DFT results

amorphous HfO2 with 6.7 OH per nm², bis(cyclopentadienyl)dimethylhafnium adsorbed on a full inhibitor layer of aniline (bound by aniline + OH* → C6H6N* + H2O; 4.2 per nm²), 1.19 nm² cell; r2SCAN+rVV10 (remark: one patch of a glass that a learned potential made); shortest hydrogen–carbon distance, from the molecule to an inhibitor: 2.57 Å; elevation of the precursor's Hf above the highest non-hydrogen atom of the undisturbed layer: 1.6 Å; Bader charge of the adsorbate: -0.01 e
a-Si3N4 surface bearing 4.3 NH2 groups and 4.3 NH groups per nm², (benzene)(1,3-cyclohexadiene)ruthenium adsorbed on a full inhibitor layer of acetylacetone (enol) (bound by Hacac + NH2* → C5H7O2* + NH3; 3.4 per nm²), less one molecule per cell,, simulation cell cross-section 1.16 nm²; r2SCAN+rVV10 (remark: one patch of a glass that a learned potential made; the slab has a lower form); shortest hydrogen–carbon distance, from the molecule to an inhibitor: 2.63 Å; elevation of the precursor's Ru above the highest non-hydrogen atom of the undisturbed layer: 1.6 Å; Bader charge of the adsorbate: 0.01 e
amorphous Al2O3 with 7.2 OH per nm², bis(ethylbenzene)molybdenum adsorbed on a full inhibitor layer of aniline (bound by aniline + OH* → C6H6N* + H2O; 4.5 per nm²), less one molecule per cell,, 1.11 nm² cell; r2SCAN+rVV10 (remark: one patch of a glass that a learned potential made; the slab has a lower form); shortest hydrogen–carbon distance, from the molecule to an inhibitor: 2.64 Å; elevation of the precursor's Mo above the highest non-hydrogen atom of the undisturbed layer: 2.5 Å; Bader charge of the adsorbate: -0.01 e